First-principles data

the study of doping limits (r2SCAN, against HSE06's band edges) gives orthorhombic ZnSnN2 in Pna21 a p-type Fermi level limit above Ev of 0.90 eV, an n-type doping limit below the conduction band minimum of -0.98 eV and a max(n-type doping limit below CBM, p-type doping limit above VBM) of 0.90 eV.